DFT results

MgRhTiTl [F-43m] by TM -> harmonic average of the effective mass of holes over crystal directions 0.848 m0
Sr4SbAs3H4 [Cm] by DFT-HSE06 -> harmonic average of the effective mass of holes over crystal directions 0.268 m0, mixing enthalpy with respect to P21/m SrAsH and P21/m SrSbH 11.47 meV/atom